Computed values

Formula & Space group & System & Functional & Remark & Result \\
\hline
HgZn3SSe3 & Cm & +1.2% biaxial strain in the (001) plane & r2SCAN & - & hole mass (harmonic mean over directions) 0.261 m_e; energy relative to the unstrained cell 1.653 meV/atom; mean in-plane stress, positive in tension 1.042 GPa \\
Hg$_2$S$_2$SeZn & C2 & - & r2SCAN+rVV10 & - & hole mass (harmonic mean over directions) 0.778 m_e \\
beta-beryllium oxide & - & -3% uniaxial strain parallel to [100] & LDA (VWN) & - & hole mass (harmonic mean over directions) 1.587 m_e \\
Ca$_2$Cr$_2$Cu$_2$S$_5$Te & Pm & - & HSEsol & doubtful & hole mass (harmonic mean over directions) 0.872 m_e \\